Within ωB97X-D3(BJ), gaseous ZnCl(OAc)⁺ (doublet, rearranged, cation of: (acetato)chlorozinc) is found to have a zero-point vibrational energy of 1.384 eV.